- Co2HoB2 (I4/mmm, No. 139): DFT (r2SCAN) (remark: 4f moments left out) magnetic moment per atom 0.00 μB per atom
- ordered PrI0.5Br0.5Cl2 (Pm, No. 6): r2SCAN+rVV10 calculated density 4.64 g/cm^3, energy relative to the most stable decomposition products 20 meV atom⁻¹
- AlScO3 (Pnma, No. 62): hybrid DFT (HSE06) theoretical energy gap 6.19 eV
- NiNbH3 (Cmcm, No. 63): DFT (r2SCAN) V/N 7.2 A^3/atom
- SiO4S (P21/c, No. 14): DFT (r2SCAN) theoretical energy gap 5.62 eV
- Hf3TiTe2 (P4mm), (001) surface: r2SCAN+D4 surface energy σ 0.17 J m-2
- BeNi3B2 (Fmm2, No. 42): DFT (r2SCAN) calculated density 7.01 g/cm^3, cohesive energy E_c 5.33 eV per atom, N(E_F) 0.335 per eV per atom
- GaAuMg (P-62m, No. 189): r2SCAN+rVV10 spin polarization of the current (negative for minority spin) 0.00 %, root mean square Fermi velocity 9.37 10⁵ m/s, minimum directional plasma frequency 5.62 eV, ρ × λ 14.2 10⁻¹⁶ Ω m², ρ × λ (best axis) 12.0 10⁻¹⁶ Ω m², ρ × λ (worst-case axis) 15.7 10⁻¹⁶ Ω m²